Simulation summary

t-Hf0.5Zr0.5O2 (P42/nmc), clamped to the polar phase's (111) plane at -2% biaxial strain, in its own lowest orientation, one quasi-random Hf16Zr16O64 cell
functional: r2SCAN+rVV10
remark: the tetragonal cell is distorted, and is tetragonal only on average
density: 8.091 g/cm³
effective polar phonon frequency: 298 cm-1

tetragonal P42/nmc ZrO2 with Si substituting 6.25% of the cations, stress-free, one quasi-random Zr30Si2O64 cell
functional: r2SCAN+rVV10
density: 5.928 g/cm³
effective polar phonon frequency: 227 cm-1

HfO2:Y (6.25 cat%) in the monoclinic P21/c phase with compensating V_O on 1.56% of sites, clamped to the polar phase's (111) plane at +3% biaxial strain, in its own lowest orientation, one quasi-random Hf30Y2O63 cell
functional: r2SCAN+rVV10
density: 9.990 g/cm³
effective polar phonon frequency: 330 cm-1

Mg-Mo co-doped wurtzite GaN with 25% Mg and 8.33% Mo on the cation sites, stress-free, one quasi-random Ga32Mg12Mo4N48 cell
functional: r2SCAN+rVV10
density: 5.198 g/cm³

wurtzite Al0.75Sc0.25N with 8.33% of the anions replaced by P, stress-free, one quasi-random Al36Sc12P4N44 cell
functional: r2SCAN+rVV10
density: 3.297 g/cm³
effective polar phonon frequency (perpendicular to c): 585 cm-1
effective polar phonon frequency (along c): 467 cm-1

MoSi2 (I4/mmm), Si randomly substituted for Mo, 5.8 per 100 lattice sites, or 17% of the Mo sites
functional: PBEsol
density: 5.74 g/cm³
volume change from the perfect crystal with as many sites (uncertain by 0.5 points or more): 1.9 %

Zn-Ti co-doped wurtzite Al0.67Sc0.33N with 8.33% Zn and 8.33% Ti on the cation sites, stress-free, one quasi-random Al24Sc16Ti4Zn4N48 cell
functional: r2SCAN+rVV10
density: 3.671 g/cm³
effective polar phonon frequency (perpendicular to c): 591 cm-1
effective polar phonon frequency (along c): 443 cm-1

TiSi2 (Fddd), randomly placed Ge atoms on Si sites, 11.9 per 100 lattice sites, or 18% of the Si sites
functional: PBEsol
density: 4.70 g/cm³
volume change from the perfect crystal with as many sites (uncertain by 0.5 points or more): 2.5 %

wurtzite AlN with Ga on 8.33% of the cation sites and La on 8.33% of the cation sites, stress-free, one quasi-random Al40Ga4La4N48 cell
functional: r2SCAN+rVV10
density: 4.005 g/cm³
effective polar phonon frequency (perpendicular to c): 577 cm-1
effective polar phonon frequency (along c): 533 cm-1

HfO2 in the tetragonal P42/nmc structure with Gd replacing 6.25% of the cations, charge-balanced by vacancies on 1.56% of the O sites, clamped to the polar phase's (111) plane at +3% biaxial strain, in its own lowest orientation, one quasi-random Hf30Gd2O63 cell
functional: r2SCAN+rVV10
remark: the tetragonal cell is distorted, and is tetragonal only on average
density: 10.128 g/cm³
effective polar phonon frequency: 252 cm-1

wurtzite GaN with Zn on 25% of the cation sites and Mo on 8.33% of the cation sites, stress-free, one quasi-random Ga32Zn12Mo4N48 cell
functional: r2SCAN+rVV10
density: 6.019 g/cm³

ZrO2 in the polar orthorhombic Pca2_1 structure with La replacing 6.25% and Ge replacing 3.12% of the cations, charge-balanced by vacancies on 1.56% of the O sites, stress-free, one quasi-random Zr29La2GeO63 cell
functional: r2SCAN+rVV10
density: 6.004 g/cm³
effective polar phonon frequency: 275 cm-1

monoclinic (P21/c) HfO2 with Cd on 3.12% of the cation sites and compensating vacancies on 1.56% of the O sites, stress-free, one quasi-random Hf31CdO63 cell
functional: r2SCAN+rVV10
density: 10.039 g/cm³
effective polar phonon frequency: 344 cm-1

tetragonal (P42/nmc) HfO2, clamped to the polar phase's (111) plane at +1% biaxial strain, in its own lowest orientation
functional: r2SCAN+rVV10
density: 10.521 g/cm³
effective polar phonon frequency: 119 cm-1

Si-doped m-HfO2 (P21/c), 6.25 cat% Si, clamped to the polar phase's (001) plane at -3% biaxial strain, in its own lowest orientation, one quasi-random Hf30Si2O64 cell
functional: r2SCAN+rVV10
density: 10.157 g/cm³
effective polar phonon frequency: 356 cm-1

Hf0.5Zr0.5O2:Sm (12.5 cat%) in the monoclinic P21/c phase with compensating V_O on 3.12% of sites, stress-free, one quasi-random Hf14Zr14Sm4O62 cell
functional: r2SCAN+rVV10
density: 7.825 g/cm³
effective polar phonon frequency: 332 cm-1

wurtzite GaN with Mg on 8.33% of the cation sites and Ta on 4.17% of the cation sites, stress-free, one quasi-random Ga42Mg4Ta2N48 cell
functional: r2SCAN+rVV10
density: 6.089 g/cm³
effective polar phonon frequency (perpendicular to c): 545 cm-1
effective polar phonon frequency (along c): 520 cm-1

polar orthorhombic Hf0.5Zr0.5O2 (space group Pca2_1) with 3.12% of the cations replaced by Al and 3.12% by Ta, stress-free, one quasi-random Hf15Zr15AlTaO64 cell
functional: r2SCAN+rVV10
density: 8.229 g/cm³
effective polar phonon frequency: 307 cm-1

a-SiCN:H with 21 at.% H (modeled as Si46N32C26H28), over 5 cells of 132 atoms
functional: r2SCAN+rVV10
remark: the glass is a bond-switching model
density: 2.45 g/cm³

solid Al2(C4H10NO)2(Me)4 (C4H10NO has SMILES CNCCC[O-]), molecular crystal, space group P21/c, 2 formula units per primitive cell
functional: rev-vdW-DF2
density: 1.140 g/cm³
lattice constant along the unique axis: 11.601 Å
lowest optical phonon wavenumber at Γ: 9 cm-1

Zn-Si co-doped wurtzite GaN with 4.17% Zn and 4.17% Si on the cation sites, stress-free, one quasi-random Ga44Zn2Si2N48 cell
functional: r2SCAN+rVV10
density: 6.050 g/cm³
effective polar phonon frequency (perpendicular to c): 556 cm-1
effective polar phonon frequency (along c): 535 cm-1

monoclinic (P21/c) Hf0.5Zr0.5O2 with Y on 6.25% of the cation sites, Ce on 3.12% of the cation sites and compensating vacancies on 1.56% of the O sites, stress-free, one quasi-random Zr15Hf14Y2CeO63 cell
functional: r2SCAN+rVV10
density: 7.623 g/cm³
effective polar phonon frequency: 340 cm-1

tetragonal P42/nmc ZrO2 with Ge substituting 6.25% of the cations, clamped to the polar phase's (111) plane at -2% biaxial strain, in its own lowest orientation, one quasi-random Zr30Ge2O64 cell
functional: r2SCAN+rVV10
density: 6.059 g/cm³
effective polar phonon frequency: 215 cm-1

solid Ru(C14H24OSi2)(CO)3 (C14H24OSi2 has SMILES C[Si](C)(C)C1=C2CCCC2=C([Si](C)(C)C)C1=O), molecular crystal, space group P212121, 4 formula units per primitive cell
functional: rev-vdW-DF2
density: 1.470 g/cm³
shortest lattice constant: 7.653 Å
middle lattice constant: 13.872 Å
longest lattice constant: 19.139 Å